Calculated properties

Cu₂Ga in P-62m by r²SCAN => magnetization M 0.00 μB per atom
Li₂PO₂N in Cmc2₁ by r²SCAN => magnetization M 0.00 μB per atom
YbAgO₂ in R-3m by r²SCAN (remark: the magnetic order is undecided) => magnetization M 0.00 μB per atom
YPb₃ in Pm-3m by GGA-PBE => magnetization M 0.00 μB per atom
LaIrGe3 in I4mm by r2SCAN+rVV10 => magnetization M 0.00 μB per atom
Bi₂Sn₃Se₆ in Cmcm by r²SCAN => magnetization M 0.00 μB per atom
Li₃Bi in Fm-3m by HSE06+D3 => magnetization M 0.00 μB per atom
NiOsIr₂ in P4/mmm by r²SCAN => magnetization M 0.23 μB per atom